compound & space group & system & method & remark & result \\
\hline
polar orthorhombic (Pca21) Hf0.25Zr0.75O2 with Ge on 3.12% of the cation sites & - & stress-free, one quasi-random Zr24Hf7GeO64 cell, uniform polarization reversal through the tetragonal structure & r2SCAN & the same calculation in r2SCAN+rVV10 missed its lab check; real films switch at far lower fields & intrinsic coercive field from the maximum slope of the switching path, forward 8.9 MV/cm; homogeneous-switching coercive field from the path's steepest slope, backward 8.1 MV/cm \\
amorphous indium gallium zinc oxide with an atomic ratio of In:Ga:Zn = 2:3:1 & - & In atom (with a share of the trapped electrons; neighbours O at 2.05, 2.13 and 2.18 Å; nearest metal Ga at 2.58 Å; 2.48 Å from the defect) at an O vacancy holding one H (charge -1; as H on metal; the missing O was bonded to 3 In; nearest metals In at 1.8 Å, In at 2.3 Å, In at 2.5 Å, Zn at 2.9 Å and Ga at 3.0 Å) & HSE06 ΔSCF on r2SCAN geometries & not checked against measurements; a learned potential made the glass; metals trap two of the electrons, and in HSE06 such forms are almost never as stable as charge +1; without the cell's charged background, about 0.2 eV higher per unit of positive charge & In 3d core-level shift (CLS) from the mean In binding energy in the pristine film -0.51 eV \\
h-boron nitride & P6₃/mmc, No. 194 & Al incorporated on the B sublattice adjacent to C incorporated on the B sublattice, at the measured lattice, charge 0, C1 symmetry, atom: the defect's C, with 3 N as neighbours & r2SCAN & - & largest wavenumber from the one-atom partial Hessian (rest of the lattice frozen) 1165 cm-1; Einstein wavenumber along the intermediate principal axis (all other atoms fixed) 1088 cm-1; single-atom vibrational frequency in the softest direction with all other atoms frozen 314 cm-1 \\
Si0.5Ge0.5(100)-(2×1), with one H on each dimer atom, then modified (H replaced by Cl: 4.9 per nm²) & - & recoil ejection of GeCl from the surface, kick along the outward normal to the group GeCl as a whole, which has 2 Ge-Si and 1 Ge-Ge bonds to the surface and whose Ge lies 2.10 Å below the highest atom, 1.22 nm² cell at 0 K & r2SCAN & Bader's method divides the host's own bonds unreliably & Bader charge on the kicked Ge atom before the kick 0.29 e; pre-recoil average Bader net charge of the germanium atoms bonded to it -0.11 e; pre-recoil average Bader net charge of the silicon atoms bonded to it 0.40 e \\
molybdenum & Im3̄m, No. 229 & (100) cleavage through a layer of substitutional Al on Mo sites, 2.52 Al atoms/nm² (1 per 4 primitive surface cells), charge-neutral supercell, cleaved between atomic layers 1.58 Å apart & r2SCAN & r2SCAN probably overstates the clean faces' magnetism & unrelaxed separation energy at an opening displacement of 0.25 Å 0.439 J m-2; unrelaxed separation energy at an opening displacement of 0.45 Å 1.140 J m-2; unrelaxed separation energy at an opening displacement of 0.65 Å 1.943 J m-2; unrelaxed separation energy at an opening displacement of 0.9 Å 2.932 J m-2; unrelaxed separation energy at an opening displacement of 1.4 Å 4.510 J m-2; unrelaxed separation energy at an opening displacement of 2.2 Å 5.924 J m-2 \\
single substitutional Sc impurity in the surface plane of Cu(111) & - & - & rev-vdW-DF2 & this method missed its lab check on pure metals & ΔE_sub (Sc from Sc(s), Cu to Cu(s)) -0.68 eV; energy change on moving the impurity to this site from an equivalent site 4.1 Å below the surface -0.46 eV \\
diffusion of the pair of substitutional C and a vacancy on Si sites along the Σ11 (113)[1-10] symmetric tilt grain boundary in fluorite CoSi2 & - & - & RPBE & not checked against measurements; a lower path may exist & barrier height for diffusive migration along [11̄0] 1.55 eV; barrier height for diffusive migration along [332̄] 1.99 eV; lowest-direction migration energy relative to bulk 0.25 eV; migration barrier in the easiest direction minus the bulk's, plus the segregation energy -1.57 eV \\
amorphous In-Ga-Zn oxide (In:Ga:Zn = 3:2:1) & - & O atom (neighbours Ga at 1.95 Å (which has 3 O), In at 2.14 Å (5 O), In at 2.15 Å (6 O), In at 2.36 Å (6 O); 3.03 Å from the defect) at an O vacancy holding one H (charge +1; as H on metal; the missing O was bonded to 1 In, 1 Ga and 2 Zn; nearest metals Ga at 1.9 Å, Zn at 2.3 Å, In at 2.5 Å, Zn at 2.6 Å and Ga at 3.2 Å) & r2SCAN & such values missed their lab check; a learned potential made the glass; includes a lasting rearrangement of the glass; the sign means little, as η is near 1 & ¹⁷O NMR quadrupolar coupling parameter C_Q 2.33 MHz; asymmetry parameter η of the electric field gradient tensor 0.99 \\
diffusion of the pair of substitutional Si and a vacancy on Rh sites in bulk CsCl-type RhAl & - & - & PBEsol & not checked against measurements & activation energy for migration 3.45 eV \\
rhombohedral yttrium oxyfluoride & - & Pd in an interstitial position & r2SCAN & - & r_min(Pd–O), charge state q = +4 2.06 Å; r_min(Pd–O), charge state q = +3 2.08 Å; r_min(Pd–O), charge state q = +1 2.13 Å; r_min(Pd–O), charge state q = 0 2.16 Å; r_min(Pd–F), charge state q = -2 2.52 Å \\
aluminum nitride & - & Ca incorporated on the Al sublattice adjacent to Ga incorporated on the Al sublattice, charge +1, spin 1, about C1 symmetry, nucleus: Al with 4 N at 1.85 to 1.90 Å, 1.9 Å from the atom with the most spin & DD-PBE0 on HSE06 geometries & - & ²⁷Al nuclear quadrupole coupling constant (NQCC) 6.41 MHz; site spin magnetisation (Voronoi-cell integration) -0.005 electrons \\
8-formula-unit BaTiO₃ perovskite supercell with 1 Ca substituted for Ba and 1 Zr for Ti & - & one quasirandom cell at its zero-stress lattice parameters, R3m space group, pseudocubic axes ordered a ≤ b ≤ c & PBEsol on r2SCAN+rVV10 geometries & not checked against measurements & mean Born effective charge Z*aa of Ba 2.79 e; average Z*bb(Ba) 2.79 e; average Born effective charge of Ba along the c axis 2.79 e; mean Born effective charge Z*aa of Ca 2.58 e; average Z*bb(Ca) 2.58 e; average Born effective charge of Ca along the c axis 2.58 e \\